Calculated properties

At the a collision-limit estimate on CCSD(T)//PBE0-D3(BJ) level, the gas-phase reaction TiMe(NMe2)3 → Ti(NMe2)3 + Me (remark: not checked against measurements) shows a log10 of the upper-bound first-order rate constant (s⁻¹) in the high-pressure limit at 200 °C of -13.0, a log10 of the upper-bound first-order rate constant (s⁻¹) in the high-pressure limit at 300 °C of -7.6 and a log10 of the upper-bound first-order rate constant (s⁻¹) in the high-pressure limit at 400 °C of -3.8.

According to a collision-limit estimate on ωB97M-V//PBE0-D3(BJ), the gas-phase reaction [ZnHMe]2 → 2 ZnHMe (remark: not checked against measurements; at the collision or kT/h limit) has a log10 of the upper-bound first-order rate constant (s⁻¹) in the high-pressure limit at 300 °C of 13.1.

At the a collision-limit estimate on PBE0-D3(BJ) level, the gas-phase reaction NiBr2 → NiBr + Br (remark: not checked against measurements) shows a log10 of the upper-bound first-order rate constant (s⁻¹) in the high-pressure limit at 200 °C of -18.1, a log10 of the upper-bound first-order rate constant (s⁻¹) in the high-pressure limit at 300 °C of -12.0 and a log10 of the upper-bound first-order rate constant (s⁻¹) in the high-pressure limit at 400 °C of -7.8.

According to a collision-limit estimate on ωB97M-V//PBE0-D3(BJ), the gas-phase reaction [ZrF4]2 → 2 ZrF4 (remark: not checked against measurements) has a log10 of the upper-bound first-order rate constant (s⁻¹) in the high-pressure limit at 200 °C of 6.6, a log10 of the upper-bound first-order rate constant (s⁻¹) in the high-pressure limit at 300 °C of 8.5 and a log10 of the upper-bound first-order rate constant (s⁻¹) in the high-pressure limit at 400 °C of 9.9.

According to a collision-limit estimate on PBE0-D3(BJ), the gas-phase reaction Si(NMe2)3(OSiH3) → Si(NMe2)2(OSiH3) + NMe2 (remark: not checked against measurements) has a log10 of the upper-bound first-order rate constant (s⁻¹) in the high-pressure limit at 200 °C of -23.5, a log10 of the upper-bound first-order rate constant (s⁻¹) in the high-pressure limit at 300 °C of -15.9 and a log10 of the upper-bound first-order rate constant (s⁻¹) in the high-pressure limit at 400 °C of -10.6.

At the a collision-limit estimate on PBE0-D3(BJ) level, the gas-phase reaction AsH2Ph → AsH2 + Ph (remark: not checked against measurements) shows a log10 of the upper-bound first-order rate constant (s⁻¹) in the high-pressure limit at 200 °C of -14.7, a log10 of the upper-bound first-order rate constant (s⁻¹) in the high-pressure limit at 300 °C of -9.0 and a log10 of the upper-bound first-order rate constant (s⁻¹) in the high-pressure limit at 400 °C of -4.9.

At the a collision-limit estimate on r²SCAN-D4//PBE0-D3(BJ) level, the gas-phase reaction RuI4 → RuI3 + I (remark: not checked against measurements) shows a log10 of the upper-bound first-order rate constant (s⁻¹) in the high-pressure limit at 200 °C of -1.1, a log10 of the upper-bound first-order rate constant (s⁻¹) in the high-pressure limit at 300 °C of 2.3 and a log10 of the upper-bound first-order rate constant (s⁻¹) in the high-pressure limit at 400 °C of 4.7.

At the a collision-limit estimate on PBE0-D3(BJ) level, the gas-phase reaction Sr(allyl)2 → Sr(allyl) + allyl (remark: not checked against measurements) shows a log10 of the upper-bound first-order rate constant (s⁻¹) in the high-pressure limit at 200 °C of -6.1, a log10 of the upper-bound first-order rate constant (s⁻¹) in the high-pressure limit at 300 °C of -1.7 and a log10 of the upper-bound first-order rate constant (s⁻¹) in the high-pressure limit at 400 °C of 1.4.

According to a collision-limit estimate on ωB97M(2)//PBE0-D3(BJ), the gas-phase reaction [AlI3]2 → 2 AlI3 (remark: not checked against measurements) has a log10 of the upper-bound first-order rate constant (s⁻¹) in the high-pressure limit at 200 °C of 7.8, a log10 of the upper-bound first-order rate constant (s⁻¹) in the high-pressure limit at 300 °C of 9.8 and a log10 of the upper-bound first-order rate constant (s⁻¹) in the high-pressure limit at 400 °C of 11.2.

At the a collision-limit estimate on CCSD(T)//PBE0-D3(BJ) level, the gas-phase reaction Ga(acac) → Ga + acac (acac: acetylacetonato) (remark: not checked against measurements) shows a log10 of the upper-bound first-order rate constant (s⁻¹) in the high-pressure limit at 200 °C of -28.3, a log10 of the upper-bound first-order rate constant (s⁻¹) in the high-pressure limit at 300 °C of -20.4 and a log10 of the upper-bound first-order rate constant (s⁻¹) in the high-pressure limit at 400 °C of -14.8.

At the a collision-limit estimate on ωB97M-V//PBE0-D3(BJ) level, the gas-phase reaction Ga(hmds)3 → Ga(hmds)2 + hmds (hmds: bis(trimethylsilyl)amido) (remark: not checked against measurements) shows a log10 of the upper-bound first-order rate constant (s⁻¹) in the high-pressure limit at 200 °C of -20.0, a log10 of the upper-bound first-order rate constant (s⁻¹) in the high-pressure limit at 300 °C of -12.3 and a log10 of the upper-bound first-order rate constant (s⁻¹) in the high-pressure limit at 400 °C of -6.9.

At the a collision-limit estimate on r²SCAN-D4//PBE0-D3(BJ) level, the gas-phase reaction Ti(MeCp)F3 → Ti(MeCp)F2 + F (remark: not checked against measurements) shows a log10 of the upper-bound first-order rate constant (s⁻¹) in the high-pressure limit at 200 °C of -42.8, a log10 of the upper-bound first-order rate constant (s⁻¹) in the high-pressure limit at 300 °C of -32.3 and a log10 of the upper-bound first-order rate constant (s⁻¹) in the high-pressure limit at 400 °C of -24.9.

At the a collision-limit estimate on CCSD(T)//PBE0-D3(BJ) level, the gas-phase reaction TaCl5(NH3) → TaCl5 + NH3 (remark: not checked against measurements) shows a log10 of the upper-bound first-order rate constant (s⁻¹) in the high-pressure limit at 200 °C of 5.0, a log10 of the upper-bound first-order rate constant (s⁻¹) in the high-pressure limit at 300 °C of 7.2 and a log10 of the upper-bound first-order rate constant (s⁻¹) in the high-pressure limit at 400 °C of 8.7.

At the a collision-limit estimate on CCSD(T)//PBE0-D3(BJ) level, the gas-phase reaction SnMe(OH)3 → Sn(OH)3 + Me (remark: not checked against measurements) shows a log10 of the upper-bound first-order rate constant (s⁻¹) in the high-pressure limit at 200 °C of -13.9, a log10 of the upper-bound first-order rate constant (s⁻¹) in the high-pressure limit at 300 °C of -8.3 and a log10 of the upper-bound first-order rate constant (s⁻¹) in the high-pressure limit at 400 °C of -4.3.

At the a collision-limit estimate on ωB97M(2)//PBE0-D3(BJ) level, the gas-phase reaction Ti(NH2)(OMe)3 → Ti(OMe)3 + NH2 (remark: not checked against measurements) shows a log10 of the upper-bound first-order rate constant (s⁻¹) in the high-pressure limit at 200 °C of -17.4, a log10 of the upper-bound first-order rate constant (s⁻¹) in the high-pressure limit at 300 °C of -10.9 and a log10 of the upper-bound first-order rate constant (s⁻¹) in the high-pressure limit at 400 °C of -6.4.

According to a collision-limit estimate on r²SCAN-D4//PBE0-D3(BJ), the gas-phase reaction AlH2(NH2) → AlH(NH2) + H (remark: not checked against measurements) has a log10 of the upper-bound first-order rate constant (s⁻¹) in the high-pressure limit at 200 °C of -20.8, a log10 of the upper-bound first-order rate constant (s⁻¹) in the high-pressure limit at 300 °C of -14.2 and a log10 of the upper-bound first-order rate constant (s⁻¹) in the high-pressure limit at 400 °C of -9.6.